[EAM (force field)] Ag2Al (Cmmm), +0.5% uniaxial strain along [010] (remark: doubtful: it relaxed to a cell whose proportions differ from the given one's by over 8%): energy relative to the unstrained cell = 0.068 meV/atom, uniaxial stress, positive in tension = 0.261 GPa
[vdW-DF-C09] BaCuZn₂ (Cmcm, #63): formation energy = -0.14 eV per atom